Simulation summary

When Se3 Ta1 (P2₁/m, No. 11) (r2SCAN structure, axes b < a < c) is calculated with PBEsol + Boltzmann transport with a constant mean free path (remark: the same calculation in r2SCAN missed its lab check; without dispersion, so weakly bound layers or chains may lie too far apart; the mean Hall coefficient's sign depends on the scattering that is assumed; so anisotropic that a polycrystal's value can lie far from the mean), the apparent carrier concentration from the magnitude of the mean Hall coefficient at 295 K is 0.142 ×10²² cm⁻³ and the Hall mobility per nm of mean free path at 295 K is 4.60 cm²/(V s).

When B2 Co2 La1 (I4/mmm, No. 139) (r2SCAN structure) is calculated with HSE06 + Boltzmann transport with a constant mean free path (remark: the same calculation in r2SCAN missed its lab check), the apparent carrier concentration from the magnitude of the mean Hall coefficient at 295 K is 2.46 ×10²² cm⁻³ and the Hall mobility per nm of mean free path at 295 K is 1.60 cm²/(V s).